Computed values

| Crystal | Case | Functional | Remark | ε(+1/0) − E_VBM, a-La2O3 [eV] |
|---|---|---|---|---|
| V_O with added H near the a-La2O3/a-SiO2 interface | 2.4 Å from interface 1 on the amorphous La2O3 side | TASK | one site in one model; the same calculation in HSE06 missed its lab check | 3.77 |